Crystal, Case, Functional, Remark, "Isotropic hyperfine coupling constant A_iso of the 14N nucleus with the most spin density, charge state -1 [MHz]"
V_Ga near the interface of SiO2 on polar GaN surfaces, "3.9 Å inside GaN from its N-polar (000-1) interface with SiO2 (interface 2), bonded to 4 N", HSE06, one site in one model; this method missed its lab check, 17.7